H-terminated 4H-SiC(0001) (one H per top Si) with 9.2 H per nm² replaced by Br, 0.98 nm² surface cell; r²SCAN+rVV10 (remark: a rebuilt layer, which a real surface needn't reach; on the hexagonally stacked one of this polytype's two terraces); mean Bader charge (added Br bonded to 1 Si) -0.70 e; mean Br-Si bond length (added Br bonded to 1 Si) 2.205 Å
GaN(0001), with NH2 on three in four of the top Ga atoms and NH3 on the rest, after adsorbing 1.0 HF per nm², 1.05 nm² cell; r²SCAN+rVV10 (remark: the polar slab has an unscreened field); mean Bader charge (added H bonded to 1 N) 0.36 e; mean H-N bond length (added H bonded to 1 N) 1.013 Å
clean InP(110) surface after uptake of 5.4 Br atoms/nm², 1.47 nm² surface cell; r²SCAN+rVV10 (remark: a rebuilt layer, which a real surface needn't reach); mean Bader charge (added Br bonded to 1 In) -0.52 e; mean Br-In bond length (added Br bonded to 1 In) 2.483 Å
clean hexagonal La2O3(0001) surface after substitution of 3.3 O nm⁻² by 2 F each, 1.20 nm² surface cell; r²SCAN+rVV10 (remark: a rebuilt layer, which a real surface needn't reach); mean Bader charge (added F bonded to 3 La) -0.84 e; mean F-La bond length (added F bonded to 3 La) 2.537 Å
α-quartz SiO2(10-10) with 7.6 vicinal silanols per nm², after adsorbing 6.1 HF per nm², 1.31 nm² surface cell; r²SCAN+rVV10; mean Bader charge (added F bonded to 1 Si) -0.87 e; mean F-Si bond length (added F bonded to 1 Si) 1.579 Å